With DFT-r2SCAN, we obtain for solute Fe atoms in hafnium (P6_3/mmc) (remark: this method missed its lab check) a Q_int (equilibrium, from the most stable site) of 1.22 eV.
Calculations on dissolved Rh in Ta (P42/mnm) with PBEsol on r2SCAN geometries (remark: the same calculation in r2SCAN missed its lab check) yield a Q_int (equilibrium, from the most stable site) of 4.45 eV.
With RPBE on r2SCAN geometries, we obtain for dissolved Os in TaN (P-6m2) (rich limits set by the pure elements or spontaneous vacancies, ignoring other compounds) (remark: not checked against measurements) an equilibrium E_a for interstitial diffusion from the ground-state site, Ta-rich of 9.38 eV and an equilibrium E_a for interstitial diffusion from the ground-state site, N-rich of 11.27 eV.
With DFT-r2SCAN, we obtain for solute Be atoms in niobium (Im-3m) (remark: this method missed its lab check) a Q_int (equilibrium, from the most stable site) of 1.62 eV.
With optB86b-vdW on r2SCAN geometries, we obtain for solute Cd atoms in iridium monosilicide (Pnma) (rich limits set by the pure elements or spontaneous vacancies, ignoring other compounds) (remark: not checked against measurements) an equilibrium E_a for interstitial diffusion from the ground-state site, Ir-rich of 3.48 eV and an equilibrium E_a for interstitial diffusion from the ground-state site, Si-rich of 4.52 eV.
Calculations on solute Ta atoms in vanadium nitride (P-6m2) (rich limits set by the pure elements or spontaneous vacancies, ignoring other compounds) with RPBE on r2SCAN geometries (remark: not checked against measurements; this route is in doubt) yield an equilibrium E_a for interstitial diffusion from the ground-state site, V-rich of 12.06 eV and an equilibrium E_a for interstitial diffusion from the ground-state site, N-rich of 14.01 eV.
With RPBE on r2SCAN geometries, we obtain for solute Ir atoms in titanium monosilicide (Pnma) (rich limits set by the pure elements or spontaneous vacancies, ignoring other compounds) (remark: not checked against measurements) an equilibrium E_a for interstitial diffusion from the ground-state site, Ti-rich of 5.26 eV and an equilibrium E_a for interstitial diffusion from the ground-state site, Si-rich of 4.25 eV.
Calculations on solute Os atoms in cobalt disilicide (Fm-3m) (rich limits set by the pure elements or spontaneous vacancies, ignoring other compounds) with PBEsol on r2SCAN geometries (remark: not checked against measurements) yield an equilibrium E_a for interstitial diffusion from the ground-state site, Co-rich of 2.75 eV and an equilibrium E_a for interstitial diffusion from the ground-state site, Si-rich of 3.22 eV.